* SnO2 (P42/mnm) doped on the Sn site at an atomic ratio Ti/(Ti + Sn) = 3.12% (8.6×10²⁰ cm⁻³), periodic neutral impurities, r2SCAN lattice of the undoped host, spin-orbit coupling neglected: LAK on r2SCAN geometries (remark: not checked against measurements) mean energy of the lowest Ti d level in the conduction band (above the valence band edge) 3.11 eV, bottom of the lowest Ti d level in the conduction band (above the valence band edge) 3.07 eV, top of the lowest Ti d level in the conduction band (above the valence band edge) 3.13 eV, filling of the lowest Ti d level in the conduction band 0.0 %, share on Ti of the lowest Ti d level in the conduction band 83 %